With DFT-r2SCAN, we obtain for a neutral Ti monovacancy (site 1 of 2) in zirconium titanium vanadium sulfide ZrTi₂VS₈ [P-1] (36 atoms per supercell, pure elements as reference) a formation energy of 6.53 eV.
With PET-OMat-S (machine-learned potential), we obtain for a neutral Al monovacancy (next to 9 Al and 2 Co) in Fe-Co-Al compound FeCoAl₁₂ [Amm2] (28 atoms per supercell, pure elements as reference) a formation energy of 0.84 eV.
Calculations on a neutral N interstitial in CaPtAuAl2 [P4/nmm] (30-atom cell, from the pure elements) with PET-OMAD-S (machine-learned potential) yield a formation energy of 0.12 eV.
Calculations on neutral antisite Ba on the Sr sublattice in ordered Ba₀.₅Sr₀.₅Zn [R3m] (28 atoms per supercell, pure elements as reference) with DFT-r2SCAN yield a formation energy of 0.03 eV.
With DFT-r2SCAN, we obtain for a neutral Ge monovacancy (site 5 of 11) in ordered Ge₂.₇₅Si₀.₂₅C [Pm] (48 atoms per supercell, pure elements as reference) (remark: doubtful) a formation energy of 0.35 eV.
Calculations on a neutral As vacancy (site 2 of 4) in In5Ga2As7 [I-4m2] (28-atom cell, from the pure elements) with DFT-HSE06 (remark: doubtful: it includes the strain energy of another functional's geometry) yield a formation energy of 2.94 eV.
Calculations on a neutral S monovacancy (site 8 of 9) in Hf₄S₉TeZr [P3m1] (45 atoms per supercell, pure elements as reference) with PET-OMat-S (machine-learned potential) (remark: doubtful: it includes the strain energy of another functional's geometry) yield a formation energy of 2.82 eV.
Calculations on a neutral Ga-on-La antisite in LaZr2Ga2 [I4/mmm] (25-atom cell, from the pure elements) with DFT-r2SCAN yield a formation energy of 3.38 eV.
With revTPSS, we obtain for a neutral Te monovacancy (site 2 of 2) in Cd₂Mg₂SeTe₃ [Pmm2] (32 atoms per supercell, pure elements as reference) (remark: doubtful: it includes the strain energy of another functional's geometry) a formation energy of 2.75 eV.
With MACE-MPA-0 (machine-learned potential), we obtain for a neutral B vacancy in ScRh3B2 [P6/mmm] (36-atom cell, from the pure elements) a formation energy of 0.77 eV.
Calculations on neutral antisite Ga on the Fe sublattice in CoFeGa₂Hf₂Ir₂ [P-4m2] (32 atoms per supercell, pure elements as reference) with N12 (remark: doubtful: it includes the strain energy of another functional's geometry) yield a formation energy of 0.88 eV.
Calculations on a neutral Ge monovacancy in a sheet of germanium(II) sulfide (Ge-rich limit, 32-atom supercell) with DFT (LDA) (remark: doubtful: it includes the strain energy of another functional's geometry) yield a formation energy of 2.25 eV.